Computed values

At the r²SCAN level, a ruthenium substitutional on bismuth (Ru$_\text{Bi}$) in bismuth oxyselenide (Bi$_2$O$_2$Se) [I4/mmm, tetragonal] (6.25% Ru doping) shows a net μ$_{spin}$ per cell of 5 Bohr magnetons and a largest atomic spin magnetic moment of 3.328 Bohr magnetons.
At the PBEsol level, a lead substitutional on ruthenium (Pb$_\text{Ru}$) in F6 Ru1 Tl1 [R$\bar{3}$, rhombohedral] (substitution level 1/4) shows a net μ$_{spin}$ per cell of 8 Bohr magnetons and a largest atomic spin magnetic moment of 1.634 Bohr magnetons.
According to PBEsol, a calcium substitutional on yttrium (Ca$_\text{Y}$) in yttrium oxytungstate (Y$_2$WO$_6$) [P4$_2$/mnm, tetragonal] (substitution level 1/8) (remark: doubtful) has a net μ$_{spin}$ per cell of 0.142 Bohr magnetons and a largest atomic spin magnetic moment of 0.015 Bohr magnetons.
According to HSE06, an yttrium substitutional on magnesium (Y$_\text{Mg}$) in chalcopyrite magnesium silicon arsenide (substitution level 1/16) (remark: doubtful) has a net μ$_{spin}$ per cell of 1 Bohr magnetons.
At the PBEsol level, a neutral Al-on-Fe antisite in La2FeAlO6 [R-3] (40-atom cell) (remark: not the ground state) shows a net μ$_{spin}$ per cell of 15 Bohr magnetons and a largest atomic spin magnetic moment of 3.879 Bohr magnetons.
According to r²SCAN+D3(BJ), a neutral Ga vacancy (site 1 of 2) in Ga4GeSiO10 [P-1] (32-atom cell) has a net μ$_{spin}$ per cell of 3 Bohr magnetons and a largest atomic spin magnetic moment of 0.650 Bohr magnetons.
At the r²SCAN+D3(BJ)-ATM level, a tungsten substitutional on aluminum (W$_\text{Al}$) in rhombohedral lanthanum aluminium oxide [R$\bar{3}$c, rhombohedral] (substitution level 1/8) shows a net μ$_{spin}$ per cell of 3 Bohr magnetons.
According to PBEsol, a titanium substitutional on gallium (Ti$_\text{Ga}$) in ZB gallium monoarsenide (substitution level 1/16) has a net μ$_{spin}$ per cell of 0.960 Bohr magnetons and a largest atomic spin magnetic moment of 0.706 Bohr magnetons.
At the r²SCAN level, a palladium substitutional on gallium (Pd$_\text{Ga}$) in wurtzite gallium monophosphide [P6$_3$mc, hexagonal] (substitution level 1/18) (remark: doubtful: the moment doesn't fit the electron count, so bands are partly filled on this k-mesh) shows a net μ$_{spin}$ per cell of 1.148 Bohr magnetons and a largest atomic spin magnetic moment of 0.285 Bohr magnetons.
At the MS-B86bl level, the neutral selenium vacancy (V$_\text{Se}$) in yttrium selenide fluoride (YSeF) [P4/nmm, tetragonal] (24-atom host supercell) shows a net μ$_{spin}$ per cell of 0.075 Bohr magnetons and a largest atomic spin magnetic moment of 0.007 Bohr magnetons.
At the HSE06 level, the neutral palladium vacancy (V$_\text{Pd}$) (4-fold site) in Ag1 O2 Pd1 [C2/m, monoclinic] (24-atom host supercell) (remark: doubtful) shows a net μ$_{spin}$ per cell of 2 Bohr magnetons.
According to r²SCAN, the neutral rubidium vacancy (V$_\text{Rb}$) (6-fold site) in Cr1 H6 Rb3 [Fm$\bar{3}$m, cubic] (40-atom host supercell) has a net μ$_{spin}$ per cell of 11 Bohr magnetons and a largest atomic spin magnetic moment of 1.966 Bohr magnetons.
According to LDA, F substituting for Si in hexagonal diamond Si [P63/mmc] (1 in 36) (remark: doubtful) has a net μ$_{spin}$ per cell of 0.001 Bohr magnetons and a largest atomic spin magnetic moment of 0.000 Bohr magnetons.
According to PBEsol, the neutral fluorine vacancy (V$_\text{F}$) in Cu1 F6 Na1 Sr1 [P312, trigonal] (27-atom host supercell) has a net μ$_{spin}$ per cell of 5 Bohr magnetons and a largest atomic spin magnetic moment of 1.114 Bohr magnetons.
According to TASK, a silicon substitutional on aluminum (Si$_\text{Al}$) (site 4 of 6) in Al6 As1 P3 Sb2 [P3m1, trigonal] (substitution level 1/18) (remark: doubtful) has a net μ$_{spin}$ per cell of 0.351 Bohr magnetons and a largest atomic spin magnetic moment of 0.016 Bohr magnetons.
At the HSE06 level, the neutral strontium self-interstitial (Sr$_\text{i}$) in Fe1 O8 Ru1 Sr4 [Cmmm, orthorhombic] (28-atom host supercell) shows a net μ$_{spin}$ per cell of 14 Bohr magnetons and a largest atomic spin magnetic moment of 4.130 Bohr magnetons.
According to LDA, an iron substitutional on manganese (Fe$_\text{Mn}$) in I4 Mn1 [P$\bar{1}$, triclinic] (substitution level 1/6) (remark: doubtful: the moment doesn't fit the electron count, so bands are partly filled on this k-mesh) has a net μ$_{spin}$ per cell of 19.25 Bohr magnetons and a largest atomic spin magnetic moment of 3.163 Bohr magnetons.
At the LDA level, a scandium substitutional on tantalum (Sc$_\text{Ta}$) in trirutile-type magnesium ditantalate (substitution level 1/8) (remark: doubtful: the moment doesn't fit the electron count, so bands are partly filled on this k-mesh) shows a net μ$_{spin}$ per cell of 0.671 Bohr magnetons and a largest atomic spin magnetic moment of 0.099 Bohr magnetons.
At the PBEsol level, a neutral Si vacancy (site 5 of 6) in GeSi5 [R3] (48-atom cell) (remark: doubtful) shows a net μ$_{spin}$ per cell of 0.123 Bohr magnetons and a largest atomic spin magnetic moment of 0.009 Bohr magnetons.
According to HSE06, a neutral Mg vacancy (site 1 of 2) in Mg2Cd3ZnSe6 [Cm] (36-atom cell) (remark: doubtful) has a net μ$_{spin}$ per cell of 2 Bohr magnetons.
At the PBEsol level, neutral silicon on the manganese site (Si$_\text{Mn}$) in Al1 Mn1 Si1 [Pnma, orthorhombic] (24-atom host supercell) (remark: doubtful: the moment doesn't fit the electron count, so bands are partly filled on this k-mesh) shows a net μ$_{spin}$ per cell of 2.251 Bohr magnetons and a largest atomic spin magnetic moment of 0.695 Bohr magnetons.
At the PBEsol level, a lithium substitutional on mercury (Li$_\text{Hg}$) in Hg1 S1 Se2 Zn2 [P3m1, trigonal] (substitution level 1/4) (remark: doubtful: the moment doesn't fit the electron count, so bands are partly filled on this k-mesh) shows a net μ$_{spin}$ per cell of 0.555 Bohr magnetons and a largest atomic spin magnetic moment of 0.113 Bohr magnetons.
At the HSE06 level, a neutral Rb-on-La antisite in Rb2LaBiSe4 [P2/m] (32-atom cell) (remark: doubtful) shows a net μ$_{spin}$ per cell of 2 Bohr magnetons.
At the r²SCAN+D3(BJ) level, In substituting for Zn (site 2 of 2) in ScZn2BiO6 [R3] (1 in 8) (remark: doubtful) shows a net μ$_{spin}$ per cell of 0.333 Bohr magnetons and a largest atomic spin magnetic moment of 0.017 Bohr magnetons.
At the SOGGA level, the neutral niobium vacancy (V$_\text{Nb}$) in Ca2 Cr1 Nb1 O6 [P2$_1$/c, monoclinic] (40-atom host supercell) (remark: not the ground state) shows a net μ$_{spin}$ per cell of 7 Bohr magnetons and a largest atomic spin magnetic moment of 1.863 Bohr magnetons.
At the Hartree-Fock level, the neutral arsenic vacancy (V$_\text{As}$) (site 4 of 8) in Al1 As8 In7 [R3m, rhombohedral] (48-atom host supercell) (remark: doubtful) shows a net μ$_{spin}$ per cell of 1 Bohr magnetons.
At the HSE06 level, a selenium substitutional on antimony (Se$_\text{Sb}$) in Li1 Mn1 Sb1 [P4/nmm, tetragonal] (substitution level 1/8) (remark: doubtful) shows a net μ$_{spin}$ per cell of 0.000 Bohr magnetons and a largest atomic spin magnetic moment of 4.358 Bohr magnetons.
According to r²SCAN+D4, the neutral silicon vacancy (V$_\text{Si}$) (site 2 of 2) in As4 Be1 Mg1 Si2 [I$\bar{4}$, tetragonal] (64-atom host supercell) has a net μ$_{spin}$ per cell of 2.003 Bohr magnetons and a largest atomic spin magnetic moment of 0.193 Bohr magnetons.
According to PBEsol, a ruthenium substitutional on copper (Ru$_\text{Cu}$) in cuprite red copper oxide (substitution level 1/16) (remark: doubtful: the moment doesn't fit the electron count, so bands are partly filled on this k-mesh) has a net μ$_{spin}$ per cell of 2.593 Bohr magnetons and a largest atomic spin magnetic moment of 1.105 Bohr magnetons.
According to r²SCAN, neutral copper at an interstitial site (Cu$_\text{i}$) in S6 Se2 Sn3 V1 [Cm, monoclinic] (24-atom host supercell) has a net μ$_{spin}$ per cell of 3.001 Bohr magnetons and a largest atomic spin magnetic moment of 1.568 Bohr magnetons.
According to WC, neutral hydrogen at an interstitial site (H$_\text{i}$) in Cl6 Na2 Pb1 Sr1 [R3, rhombohedral] (40-atom host supercell) has a net μ$_{spin}$ per cell of 1 Bohr magnetons and a largest atomic spin magnetic moment of 0.220 Bohr magnetons.
At the LDA level, a carbon substitutional on boron (C$_\text{B}$) in Al1 As2 B1 [P$\bar{4}$m2, tetragonal] (substitution level 1/8) (remark: doubtful) shows a net μ$_{spin}$ per cell of 0.087 Bohr magnetons and a largest atomic spin magnetic moment of 0.020 Bohr magnetons.